Ge(111)–H surface, band of the rock of AsH2 bonded to Ge (one mode per cell) at the reacting site after the step AsH3(g) + H* → AsH2* + H2(g) (at a surface Ge atom), 1.2 nm² cell; DFT (PBEsol) (remark: the product may have lower forms); harmonic vibrational wavenumber ν̃ 582 cm^-1
Si, O-Ge pair (O_i–Ge_Si), charge 0, C1 but nearly Cs symmetry, local vibrational mode: the highest of 2, an asymmetric Si-O-Si stretch; RPBE at r²SCAN's lattice; ω_harm (64-site cell, 1 k-point) 1069 cm^-1
SiO2(101) (α-cristobalite, 4.9 single silanols/nm²), band of the antisymmetric C-H stretch of CH3 bonded to O (4 modes per cell) at the reacting site after the step O-H* + Si(nPr)(OMe)3 → O-Si(nPr)(OMe)2* + MeOH, 1.6 nm² cell; rev-vdW-DF2 (remark: such values missed their lab check in r2SCAN+rVV10; the product may have lower forms); intensity-weighted band center in the harmonic approximation 3022 cm^-1
2H-MoS2 (P63/mmc), N on S's site next to Ta on Mo's site, 2H polytype, at the measured lattice, charge 0, Cs symmetry, local vibrational mode: the highest of 4, mainly a stretch of Ta-N; HSE06 hybrid DFT; ω_harm 623 cm^-1
β-Si3N4(0001) with 6.0 NH2/nm² and 6.0 NH/nm², band of the symmetric N-H stretch of weakly hydrogen-bonded NH2 bonded to Si (3 modes per cell) at the reacting site before the step N-H* + Si(nPr)Cl3 → N-Si(nPr)Cl2* + HCl, 1.5 nm² cell; DFT (PBEsol) (remark: such values missed their lab check in r2SCAN+rVV10); intensity-weighted band center in the harmonic approximation 3366 cm^-1
hydroxylated m-HfO2(-111) surface (OH coverage: 2.3 nm⁻² terminal, 2.3 nm⁻² bridging), band of the bend of OH bonded to two Hf (the 3rd highest in wavenumber of 4 such; one mode per cell) at the reacting site after the step O-H* + SiMe3(NMe2) → O-SiMe3* + HNMe2, 1.3 nm² cell; DFT (PBEsol) (remark: such values missed their lab check in r2SCAN+rVV10; the product may have lower forms); harmonic vibrational wavenumber ν̃ 790 cm^-1
gaseous ZrOF2, name: difluorooxozirconium; ωB97X-D3(BJ); harm. freq. (mode 1/6, ascending) 85 cm^-1; harm. freq. (mode 2/6, ascending) 173 cm^-1; harm. freq. (mode 3/6, ascending) 240 cm^-1; harm. freq. (mode 4/6, ascending) 617 cm^-1; harm. freq. (mode 5/6, ascending) 647 cm^-1; harm. freq. (mode 6/6, ascending) 995 cm^-1
MgO, Ti-B pair (Ti_Mg–B_Mg), charge +2, C1 but nearly Cs symmetry, local vibrational mode: the 4th highest of 4; r2SCAN meta-GGA (remark: its lab check passed, but had no case like this); ω_harm 758 cm^-1; harmonic LVM frequency for ¹⁰B instead of ¹¹B at the defect B site 780 cm^-1
OH-terminated amorphous Al2O3 (7.2 OH nm⁻²), band of the symmetric Si-C stretch of CH3 bonded to Si (mixed with the motion of the slab's own bonds; rock of CH3 bonded to Si; one mode per cell) at the reacting site after the step O-H* + SiMe3(NMe2) → O-SiMe3* + HNMe2, 1.1 nm² cell; rev-vdW-DF2 (remark: such values missed their lab check in r2SCAN+rVV10; one small patch, and a learned potential made the glass; the product may have lower forms); harmonic vibrational wavenumber ν̃ 634 cm^-1
clean AlN(10-10), gain peak (mostly the free N-H stretch of weakly hydrogen-bonded NH2 bonded to Al and N) in the infrared difference spectrum (after less before, reacting groups only, field normal to the surface, 20 cm-1 line width) of the step N2H4(g) → N2H3* + H* (at two bonded surface atoms (bare Al and bare N)), 1.2 nm² cell; r²SCAN+rVV10 (remark: the product may have lower forms); harmonic vibrational wavenumber ν̃ 3436 cm^-1